Simulation summary

* hexagonal K₂AuBi in P6₃/mmc, no. 194: r²SCAN+rVV10 enthalpy of formation -0.40 eV atom⁻¹